[DFT-r2SCAN] MgTa2Se2S2 (space group Pnnm): heat of formation = -1.20 eV per atom
[PET-OMat-S (machine-learned potential)] Cs2GeBr6 (space group Fm-3m), (110) surface, 3.8 Å film: surface formation energy = 0.08 J m-2
[DFT-PBEsol] BaTiO3 (space group Amm2), magnesium at the titanium position, substituted fraction x = 1/8 (remark: doubtful): net magnetic moment of the simulation cell (spin only) = 0.236 μ_B, largest local spin magnetic moment μ_spin = 0.019 μ_B
[HSEsol] Hf2Zr3C2N3 (space group I4/mmm): average DOS within approximately ±0.2 eV of the Fermi level = 0.205 states/eV per atom
[LDA+U] ordered KNa0.5Li1.5NiO2 (space group C222): largest local spin magnetic moment μ_spin = 0.942 μ_B
[optPBE-vdW] RuTlOCl4 (space group C2/m), freestanding sheet, layer count 1 (remark: doubtful): workfunction = 6.77 eV
[DFT-PBEsol] rhombohedral BiFeO3 (space group R3c), tellurium at the bismuth position, substituted fraction x = 1/6: computed widest band gap in the vicinity of the Fermi level = 0.809 eV, computed energy gap between occupied and unoccupied states = 0.000 eV
[PET-OMat-S (machine-learned potential)] ZrPtSi (space group P63mc), neutral Pt vacancy, 36-atom cell, from the pure elements: formation energy E_f = 2.36 eV